Computed values

| formula | space group | functional | result |
|---|---|---|---|
| BiISr | I4/mmm | r2SCAN+rVV10 | lowest of the three principal plasma energies 0.32 eV; flat-surface absorptance averaged over the solar spectrum 42 %; plasmonic figure of merit −ε′/ε″ at 633 nm 0.64; reflectivity R(λ = 633 nm) 68 % |
| KB5C | P4mm | r2SCAN meta-GGA | ε_s 6.7 |